DFT results

Crystal, Theory, Remark, log10 of the forward rate constant in site⁻¹ s⁻¹ at 200 °C and unit coverages, log10 of the forward rate constant in site⁻¹ s⁻¹ at 300 °C and unit coverages, log10 of the forward rate constant in site⁻¹ s⁻¹ at 400 °C and unit coverages, log10 of the reverse reaction rate per site in s⁻¹ at unit coverages and 300 °C
MoO₂F₂_ads + SiH₃_ads → MoO₂F_ads + SiH₃F_ads over Mo(110), harmonic transition-state theory on r2SCAN+rVV10//rev-vdW-DF2, "the same calculation in rev-vdW-DF2 missed its lab check on barriers; only an estimate, as no saddle converged", 7.4, 8.3, 8.9, 3.5